DFT results

Compound; Space group; Case; Theory; Volume per atom [Å³ per atom]
BN2Sc; P2/m, monoclinic; -; r²SCAN; 10.2
Al2O6ScY; R-3, rhombohedral; -; GGA-PBEsol; 11.7
Cs2Li3NaRb2S4; Fmm2, orthorhombic; -; r²SCAN; 26.1
Br2CaSr; R-3m, rhombohedral; uniaxial strain ε = +1.5% along [1-100]; r²SCAN; 40.7
CuNb2Sb3; P-4m2, tetragonal; -; HSE; 19.6
CN2Ru2Ti; P-3m1, trigonal; -; HSE; 10.0
B2NP; P-4m2, tetragonal; under 4 GPa pressure; GGA-PBEsol; 8.4
Cl6CsInKLi; P3m1, trigonal; -; GGA-PBEsol; 27.3
Al2As3In3P2; R3m, rhombohedral; -; r²SCAN; 25.1
Bi5Hf4SbSn2; Fmm2, orthorhombic; -; GGA-PBEsol; 24.8
AlAuSe2; I-42d, tetragonal; -; r²SCAN; 24.2
Al2CO; I-42d; -1% uniaxial strain along [100]; GGA-PBEsol; 11.2
Ag2AuF6Na3; C2/m, monoclinic; +0.8% isotropic strain within the (001) plane; MS-PBEl; 16.4
Ga2In2STe3; P3m1, trigonal; -3% isotropic strain within the (0001) plane; LDA; 28.2
Li2PbSe2; P-3m1, trigonal; -; PET-OMAD-S (machine-learned potential); 22.3
AlGa2N4Y; Pmm2, orthorhombic; -; SevenNet-0 (machine-learned potential); 12.9